* AgAl<sub>2</sub>F<sub>7</sub> (silver aluminum fluoride) in P-1, (1 0 -1) face: r2SCAN meta-GGA specific surface energy 0.5 J/m^2
* Y3RuSi3 in C2/m: r2SCAN meta-GGA (remark: the magnetic order is undecided) largest atomic magnetic moment 0.09 μ_B, net magnetization 0.04 T, magnitude of the spin polarisation P at the Fermi energy 42 %, ferromagnetic stabilization energy relative to the lowest competing magnetic order 2 meV per magnetic atom
* ordered In<sub>0.8</sub>Ga<sub>0.2</sub>As in Imm2: r2SCAN+rVV10 E<sub>form</sub> -0.4 eV per atom
* La-Rh compound LaRh in P6<sub>3</sub>/mmc, (21-31) face: r2SCAN meta-GGA vacuum work function 2.9 eV
* Cs2K2MgIn2As4 in Pban: r2SCAN+rVV10 volume per atom 31 Å3/atom
* LaLuB<sub>2</sub>O<sub>6</sub> in P-1: r2SCAN meta-GGA volume per atom 12 Å3/atom
* La<sub>2</sub>ScTiGe<sub>2</sub> (lanthanum scandium titanium germanide) in Immm: r2SCAN meta-GGA magnetization M 0.5 μB/atom
* Ac<sub>4</sub>GaN<sub>5</sub> (actinium gallium nitride) in Cmc2<sub>1</sub>: r2SCAN+rVV10 magnetization M 0.0 μB/atom
* TaW<sub>8</sub>Re<sub>4</sub>Si<sub>26</sub> (tantalum tungsten rhenium silicide) in I4/m: r2SCAN meta-GGA G 185 GPa, modulus of elasticity 438 GPa
* Y<sub>2</sub>HgS<sub>4</sub> (yttrium mercury sulfide) in Fd-3m: r2SCAN meta-GGA volume per atom 26 Å3/atom
* ZrTa<sub>2</sub>SnC<sub>2</sub> (zirconium tantalum tin carbide) in R-3m: r2SCAN meta-GGA E<sub>form</sub> -0.7 eV per atom
* FeCo<sub>4</sub>Ge (iron cobalt germanide) in Cmme, (0 0 1) face: r2SCAN meta-GGA specific surface energy 1.3 J/m^2
* Mn2FeN3 in I4/mmm: r2SCAN meta-GGA G 117 GPa, modulus of elasticity 295 GPa
* Zr-Nb-Fe-Rh compound ZrNbFe<sub>3</sub>Rh in R3m: r2SCAN meta-GGA largest atomic magnetic moment 2.68 μ_B, net magnetization 0.00 T, magnitude of the spin polarisation P at the Fermi energy 0.00 %, ferromagnetic stabilization energy relative to the lowest competing magnetic order -52 meV per magnetic atom
* ordered Cd<sub>0.5</sub>Zn<sub>0.5</sub>Te in R3m, As on the Te site: r2SCAN, against HSE06's band edges acceptor energy level E<sub>A</sub> measured from the top of the valence band 0.10 eV, energy separation between the deepest defect level and the nearest band edge 0.10 eV
* YFe4Pt2 in P42/mnm: r2SCAN meta-GGA B<sub>0</sub> 147 GPa
* spinel Rh<sub>2</sub>FeS<sub>4</sub>: r2SCAN+rVV10 volume per atom 17 Å3/atom
* ε-TaN(10-11) in P-62m, slab: large: learned potential, on a structure that it relaxed and DFT didn't MLIP adsorption energy of H (MLIP-relaxed structure, no DFT relaxation) -1.01 eV, MLIP adsorption energy of N (MLIP-relaxed structure, no DFT relaxation) -1.40 eV, ΔΔE_ads(H − N) with both relaxation and energies from a machine-learning interatomic potential and no DFT relaxation 0.39 eV
* ordered Ba<sub>0.25</sub>Sr<sub>0.75</sub>Ni in P3m1: r2SCAN meta-GGA (remark: the magnetic order is undecided) magnetization M 0.0 μB/atom
* Y<sub>3</sub>InAs<sub>3</sub> (yttrium indium arsenide) in P4/nmm: r2SCAN meta-GGA density ρ 5.77 g/cm³, decomposition energy (negative if stable) 48 meV atom⁻¹, cohesion energy 4.85 eV per atom, density of states at the Fermi energy 0.18 per eV per atom
* Mg<sub>3</sub>BaGeN<sub>4</sub> in I4/m: r2SCAN meta-GGA G 73 GPa, modulus of elasticity 183 GPa
* Ca-Pt compound CaPt in Pnma: r2SCAN meta-GGA magnetization M 0.0 μB/atom
* W<sub>8</sub>Sb<sub>3</sub>As<sub>3</sub>Se<sub>16</sub> in P3: r2SCAN+D4 density ρ 7.79 g/cm³, decomposition energy (negative if stable) 19 meV atom⁻¹
* SnS in P213: r2SCAN+rVV10 calculated direct band gap 1.86 eV [experiment: SnS (orthorhombic, Pnma): smallest direct gap 1.3 eV (approximate)]